Simulation summary

M06-2X predicts that Hg6S3Se2Te in P31m (on the lattice of Cd6S3Se2Te) has a calculated energy band gap of 2.42 eV.

DFT (LDA) gives InSbSSe2 in P3m1 (+3% shear strain between [11-20] and [1-100]) a calculated energy band gap of 0.35 eV.

DFT-PBEsol predicts that Zn3SSe2 in Cmc21 has a calculated energy band gap of 1.56 eV.

hybrid DFT (HSE06) predicts that Ge2TiNbO6 in R3 (remark: doubtful: a missing or small moment may come from starting with too little spin, or none) has a calculated energy band gap of 0.00 eV.

hybrid DFT (HSE06) gives PdPtNi2 in P4/mmm a calculated energy band gap of 0.00 eV.

hybrid DFT (HSE06) gives PdNiSn4 in P4/mmm a calculated energy band gap of 0.00 eV.

hybrid DFT (HSE06) gives Be2CdZn2S5 in R3m a calculated energy band gap of 3.22 eV.

DD-r2SCANH gives orthorhombic lanthanum yttriate (+1.2% biaxial strain in the (001) plane) a calculated energy band gap of 7.31 eV.